Calculations on an O atom (bonded to 1 In, 1 Ga and 1 Zn; 2.79 Å from the defect) at an O vacancy (charge +2; the missing O was bonded to 1 In, 2 Ga and 1 Zn; nearest metals In at 2.4 Å, Ga at 2.5 Å, Zn at 2.5 Å, Ga at 2.7 Å and Ga at 3.3 Å) in amorphous InGaZnO4 of low density (5.53 g/cm³) with LAK on r2SCAN geometries (remark: such values missed their lab check; a learned potential made the glass) yield a C_Q (e²qQ/h) of ¹⁷O of 4.61 MHz.